Calculated properties

We ran CCSD(T)//ωB97X-D3(BJ) on gaseous Ga(Me-amd) (name: (N,N'-dimethylacetamidinato)gallium) (remark: not checked against measurements) and found that its IP_vert is 7.70 eV and its adiabatic ionization energy is 7.34 eV.
We ran CCSD(T)//ωB97X-D3(BJ) on gaseous InMeBr2 (name: dibromo(methyl)indium) (remark: not checked against measurements) and found that its IP_vert is 10.22 eV, its adiabatic ionization energy is 9.64 eV, its vertical electron affinity is 0.38 eV, its adiabatic electron affinity is 1.68 eV and its VDE of the anion is 2.63 eV.
When gaseous SnFI2 (name: fluorodiiodotin) is calculated with r2SCAN-D4//ωB97X-D3(BJ) (remark: not checked against measurements), the IP_vert is 8.79 eV, the adiabatic ionization energy is 8.27 eV and the adiabatic electron affinity is 3.82 eV.
When gaseous SiMe(NH2)3 (name: triamino(methyl)silane) is calculated with B2GP-PLYP-D3(BJ)//ωB97X-D3(BJ) (remark: not checked against measurements), the IP_vert is 9.04 eV and the adiabatic ionization energy is 8.43 eV.
When gaseous Cr(acac) (name: (acetylacetonato)chromium) is calculated with r2SCAN-D4//ωB97X-D3(BJ) (remark: not checked against measurements), the IP_vert is 6.05 eV, the adiabatic ionization energy is 5.50 eV, the vertical electron affinity is 0.63 eV, the adiabatic electron affinity is 0.75 eV and the VDE of the anion is 1.06 eV.
We ran B2GP-PLYP-D3(BJ)//ωB97X-D3(BJ) on gaseous AsH2(OSiMe3) (name: (trimethylsiloxy)arsine) (remark: not checked against measurements) and found that its IP_vert is 9.72 eV, its adiabatic ionization energy is 8.73 eV, its adiabatic electron affinity is -0.01 eV and its VDE of the anion is 1.85 eV.
When gaseous InCl3(PH3) (name: trichloro(phosphine)indium) is calculated with PBE0-D3(BJ)//ωB97X-D3(BJ) (remark: not checked against measurements), the IP_vert is 10.47 eV, the vertical electron affinity is 0.52 eV, the electron affinity (adiabatic, anion in loosely held pieces) is 1.85 eV and the anion VDE (anion is a weakly bound complex of fragments) is 3.55 eV.
When gaseous MoBr(CO)2 (name: bromodicarbonylmolybdenum) is calculated with PBE0-D3(BJ)//ωB97X-D3(BJ) (remark: not checked against measurements; a ground state's spin is unsure), the IP_vert is 8.44 eV, the adiabatic ionization energy is 7.84 eV, the vertical electron affinity is 2.10 eV and the adiabatic electron affinity is 2.50 eV.